r2SCAN+U predicts that β-Ni2P2O7 has a formation energy of -2.1 eV atom⁻¹.